Computed values

[PBE0] rutile SnO2, pair made of O-site N and an O vacancy defect: transition level above valence band (+2/+1) = 1.77 eV
[r²SCAN] CuAu-I-type MnPt(100), top layer a half layer of Mn, then Pt: work function = 4.24 eV